DFT results

free-standing (-111) slab of monoclinic (P21/c) HfO2 with 8 cation layers, nothing adsorbed on either face by r2SCAN+rVV10 (remark: not checked against measurements) -> γ_surf (mean of both faces) 1.50 J/m^2, total energy relative to the bulk m-phase (P21/c) 255.6 meV per cation, magnitude of the vacuum-level offset between the two faces 0.00 eV
a free-standing (101) film of 5 cation layers cut from tetragonal (P42/nmc) ZrO2, indexed on a 3.6 × 3.6 × 5.2 Å cell, with 1 H2O taken up on each face per 45 Å² cell by r2SCAN on r2SCAN+rVV10 geometries (remark: the same calculation in r2SCAN+rVV10 missed its lab check) -> γ_surf (mean of both faces, relative to the crystal and free H2O at 0 K) 0.67 J/m^2, E_ads per H2O on the clean slab (negative if exothermic) -1.616 eV
freestanding Hf0.5Zr0.5O2 membrane with (010) faces and 6 cation layers, derived from the polar oIII polymorph (Pca2_1), c as the polar axis, Hf layers alternating with Zr layers, each surface carrying 4 adsorbed H2O per 27 Å² by HSE06 on r2SCAN+rVV10 geometries (remark: the same calculation in r2SCAN+rVV10 missed its lab check) -> γ_surf (mean of both faces, relative to the crystal and free H2O at 0 K) -0.62 J/m^2, E_ads per H2O on the clean slab (negative if exothermic) -1.017 eV